The band of the O-H stretch of weakly hydrogen-bonded OH bonded to two Al (3 modes per cell) at the reacting site after the step O-H* + HfI4 → O-HfI3* + HI on hydroxylated α-Al2O3(0001) slab bearing 15.3 bridging OH per square nanometer of surface (1.4 nm² cell) was studied in PBEsol (remark: not checked against measurements; the product may have lower forms; rough, from few k-points), where its infrared intensity (per cell, summed over both in-plane directions) equals 730 km/mol.
Within HSE06 on r2SCAN geometries, the O vacancy at the threading edge (a-type) dislocation in ZnO [P63mc, hexagonal] (Burgers vector 1/3⟨11-20⟩, line along [0001], glide plane (1-100), core structure: 8 ring, one defect per 10.4 Å of line) (remark: not checked against measurements) is found to have a most stable charge state (at the core, Fermi level at mid-gap) of 2 e, a most stable charge state (in the bulk, Fermi level at mid-gap) of 2 e, a transition level above the bulk valence band (+2/0, at the core) of 1.94 eV and a transition level above the bulk valence band (+2/0, in the bulk) of 1.62 eV.
Within rev-vdW-DF2, the reaction SiCH3* → CH3* + Si* on Si-terminated Mo5Si3(110) (remark: a much lower path may exist) is found to have a C-Si distance in the transition state (breaking bond) of 2.22 Å, a magnitude of the transition state's imaginary frequency (rigid slab) of 205 cm-1, a net Bader charge on the adsorbate in the transition state of -0.11 e and a zero-point correction to the forward barrier of -0.05 eV.
The reaction Sb(CH3)3(g) → Sb(CH3)2* + CH3* (dissociative adsorption) at neighbouring atoms of two dimers in one row (bare Si and bare Si) on H/Si(001)-(2×1), H-covered everywhere but the reaction site (2.36 nm² cell) was studied in HSE06-D3(BJ)//r2SCAN+rVV10 (remark: not checked against measurements), where its adsorption energy before reaction (negative if bound) equals -1.75 eV and its reaction energy (from the separated reactants to the product) equals -3.27 eV.